Calculated properties

As measured, bulk TaN (ε, hexagonal, P-62m) has a band gap of 0 eV (a metal, no gap). Within HISS+SOC, the (110) facet of tetragonal tantalum nitride (space group I4₁md) (13.3 Å slab) is found to have a theoretical band gap Eg of 0.8 eV.
Within DD-RSH-CAM, orthorhombic RbCuMnTe₂ (space group Imm2) is found to have a theoretical maximum gap around the Fermi energy of 2.951 eV, a theoretical occupied-unoccupied gap of 2.951 eV and a maximum spin magnetic moment on a single atom of 4.548 μ_B.
Within PBEsol, the Te_Sb× defect in a sheet of SnBiSbTe₄ (28 atoms per supercell, pure elements as reference) is found to have a ΔEf of 1.0 eV.
Within PBEsol, the V_Y× defect (next to 3 Ca, 12 Mg and 1 Y) in trigonal CaMg₈Y₃ (space group P3m1) (36 atoms/cell) is found to have an electronic DOS in a window of about ±0.4 eV centered on the Fermi energy of 0.958 states/eV per atom.
When GaTe (C2/m) is measured, the ionisation energy is 4.95 eV. Within r2SCAN+D3(BJ), a 2D slab of rhombohedral gallium telluride (space group R3̄m) (2 ML) is found to have an IP of 5.1 eV.
Within HISS, tetragonal Y₈Cu₅AuZn₂ (space group I4/mmm) is found to have an electronic DOS in a window of about ±0.4 eV centered on the Fermi energy of 0.523 states/eV per atom.
Within PBEsol, the (100) facet of tetragonal BaAg₂In₂ (space group P4/nmm) (7.2 Å slab) is found to have a theoretical band gap Eg of 0.0 eV.
monoclinic Ta₂CrFe₂Ru (space group C2/m) was studied in mBEEF (remark: doubtful), where its electronic DOS in a window of about ±0.4 eV centered on the Fermi energy equals 0.997 states/eV per atom, its spin polarization around the Fermi energy equals -14.69 % and its maximum spin magnetic moment on a single atom equals 1.819 μ_B.
The Mg_Au defect in purple plague (AuAl₂) (space group Fm3̄m) (site fraction 1/8) was studied in PBEsol, where its electronic DOS in a window of about ±0.4 eV centered on the Fermi energy equals 0.281 states/eV per atom.
Within r2SCAN+SOC, the Hᵢ× defect in monoclinic Y₅S₆ (space group C2/m) (supercell of 33 atoms, under sulfur-rich conditions) (remark: doubtful: it includes the strain energy of another functional's geometry) is found to have a ΔEf of 0.3 eV.
Se substituting for Te (site 3 of 6) in BiSb3Te6 (space group C2) (1 in 18) was studied in PBEsol, where its electronic DOS in a window of about ±0.4 eV centered on the Fermi energy equals 0.580 states/eV per atom.
The (112̄0) facet of trigonal K₆O₂Se (space group P3̄1m) (10.3 Å slab) was studied in HSE06, where its theoretical lowest direct band-gap energy E_dir equals 1.650 eV.
The (010) facet of monoclinic RbAgHgSe₂ (space group C2/m) (6.6 Å slab) was studied in HSE06, where its theoretical band gap Eg equals 1.9 eV.
The (10-10) surface of V2Fe3Si (space group P63/mmc) (12.0 Å film) was studied in r2SCAN (remark: doubtful), where its vacuum work function equals 4.5 eV.
Within optPBE-vdW, a (010) slab of MgCdZn₃Te₅ (about 9 Å thick, orientation given in the ordered crystal's axes, with oxygen in place of the outermost tellurium) is found to have an IP of 5.4 eV.
Within HSE06, the Sc_Hf defect in hexagonal HfPtAl (space group P6̄2c) (site fraction 1/12) is found to have an electronic DOS in a window of about ±0.4 eV centered on the Fermi energy of 0.297 states/eV per atom.
Within r2SCAN, tetragonal Sc₂VRh₅B₂ (space group P4/mbm) is found to have an electronic DOS in a window of about ±0.4 eV centered on the Fermi energy of 0.391 states/eV per atom, a spin polarization around the Fermi energy of 38.93 % and a maximum spin magnetic moment on a single atom of 1.330 μ_B.
The In_Cu× defect (site 4 of 4) in triclinic AgCu₃In (space group P1̄) (30 atoms per supercell, pure elements as reference) was studied in MACE-MPA-0 (machine-learned potential), where its ΔEf equals 0.3 eV.
The (100) facet of ThCr2Si2-type TbFe₂Ge₂ (4.0 Å slab) was studied in HSE06 (remark: doubtful), where its vacuum work function equals 4.3 eV.
Within r2SCAN, the Al_As× defect in aluminum arsenide (32 atoms/cell) is found to have a total magnetization of the cell of 2 μ_B and a maximum spin magnetic moment on a single atom of 0.171 μ_B.
Within HSE06, Ti substituting for Ga in chalcopyrite CuGaS2 (space group I-42d) (25% Ti) (remark: doubtful: two programs disagree under PBEsol) is found to have a doped-site bond distance d_avg, averaged over the 4 nearest neighbours of 2.359 Å and a ΔV_atom/V_atom of 1.492 %.
The Zn_Na× defect in monoclinic K₃NaZn₂Sn₂ (space group Pm) (32 atoms per supercell, pure elements as reference) was studied in vdW-DF2 (remark: doubtful: it includes the strain energy of another functional's geometry), where its ΔEf equals 0.9 eV.
monoclinic W₃Se₅Te (space group Cm) was studied in rev-vdW-DF2, where its volume per atom equals 22 Å³ per atom.
Within r2SCAN, the Pb_Si defect in rutile-type silica (site fraction 1/16) is found to have a substitutional energy of 9.1 eV.
Pd3Al (space group I4/mcm) was studied in r2SCAN+SOC, where its electronic DOS in a window of about ±0.4 eV centered on the Fermi energy equals 0.518 states/eV per atom.
The Ba_In× defect (site 1 of 3) in monoclinic BaAg₆In₆ (space group C2/m) (26 atoms/cell) was studied in LDA, where its electronic DOS in a window of about ±0.4 eV centered on the Fermi energy equals 0.367 states/eV per atom.
Within LDA, the (100) surface of YTi2Ir2 (space group I4/mmm) (8.4 Å film) is found to have a vacuum work function of 4.1 eV.
Within HSE06, orthorhombic In₂SnGeGa₂Te₆ (space group Amm2) is found to have an electronic DOS in a window of about ±0.4 eV centered on the Fermi energy of 0.335 states/eV per atom and an energy relative to the composition-weighted average of InGeGaTe₃ and InSnGaTe₃ in their I4mm forms of 5.098 meV/atom.
Within LDA, hexagonal UFeGa (space group P6̄2m) is found to have a total magnetic moment per atom of 0.0 μB/atom.
Within PBEsol, a neutral K vacancy in K2SiH6 (space group P-3m1) (54-atom cell) (remark: doubtful) is found to have a total magnetization of the cell of 0.299 μ_B and a maximum spin magnetic moment on a single atom of 0.009 μ_B.
Within PBEsol, the (100) facet of tetragonal ZrPt₈ (space group I4/mmm) (8.4 Å slab) is found to have a vacuum work function of 5.4 eV.
Within PBEsol, the (001) facet of monoclinic Bi₂SO₆ (space group C2/c) (11.7 Å slab) is found to have a surface formation energy of 0.4 J m⁻².